## TaNbVN3 (Amm2), C substitutional on N (next to 2 Ta and 4 V), with 16.7% carbon
LDA (VWN) results
remark: doubtful
electronic DOS in a window of about ±0.4 eV centered on the Fermi energy: 0.331 states/eV per atom

## ZrNbN2 (P-6m2)
r2SCAN+rVV10 results
electronic DOS in a window of about ±0.2 eV centered on the Fermi energy: 0.385 states/eV per atom
Fermi-surface average of v_F: 4.225 10⁵ m/s